Computed values

| Formula | Space group | Case | Theory | Remark | Result |
|---|---|---|---|---|---|
| MoS$_2$ | - | interstitial H (H$_{i}$) diffusion, bulk 2H, 1+ charge state | HSE06 hybrid DFT | this method missed its lab check | migration barrier in the (0 0 1) plane 0.29 eV |
| HfO2 | Pca21 | Si migration by the interstitial mechanism, polar orthorhombic, charge 0 | r2SCAN meta-GGA | - | migration barrier along [0 0 1] 1.42 eV; upper bound on the migration barrier in the (0 1 0) plane 1.51 eV; upper bound for the barrier height of long-range 3-D migration 2.04 eV |
| SiC | - | vacancy-mediated Sb diffusion on the Si sublattice, 4H, 2- charge state, unpaired electrons: 1 | RPA+ on HSE06's orbitals | The program warned of gap_may_close and lost_moment; this method missed its lab check | E$_m$ (at least along [1 2 0]) 2.75 eV |
| AlN | - | interstitial Br (Br$_{i}$) diffusion, wurtzite, 1+ charge state | RPA+ on HSE06's orbitals | In r2SCAN another form that isn't compact lies up to 0.2 eV below the one that the barrier counts from; this method missed its lab check | 3D migration barrier 1.65 eV |